First-principles data

According to HSE06 ΔSCF on r2SCAN geometries, a barium–tin defect pair (BaHf–SnHf) in monoclinic HfO₂ (P2₁/c) (charge -2, atom: Ba with 7 O at 2.39 to 2.65 Å, part of the defect) (remark: such values missed their lab check, which had only other elements) has a core-level Ba 3d binding-energy shift (relative to Ba on Hf's site at charge -2) of 0.15 eV.